Compound & Space group & Case & Theory & ¹³C hyperfine A-tensor eigenvalue closest to zero [MHz] & ¹³C hyperfine tensor eigenvalue with the second-largest absolute value [MHz] & A(¹³C) principal value (largest in magnitude) [MHz] & Core-polarization contribution to the ¹³C isotropic hyperfine coupling constant [MHz] \\
\hline
4H-SiC & P63mc & As on Si's site next to N on C's site, 4H polytype, charge +1, spin 1/2, on the hexagonal site of C and the quasi-cubic site of Si, about Cs symmetry, nucleus: C with 4 Si at 1.86 to 1.90 Å, 4.67 Å from the atom with the most spin, mean of 2 alike & HSE06 & 13.2 & 13.2 & 16.4 & -0.69 \\